Simulation summary

Crystal  Symmetry  Method  Remark  Result
Cu2ZnSiTe2Se2  Fmm2  DFT (r2SCAN)  without LO-TO splitting  highest optical phonon frequency at Γ 372 1/cm
CdZnS2  I-42d  DFT (r2SCAN)  signs depend on the cell's orientation  second-order non-linear optical coefficient d14 13.1 pm/V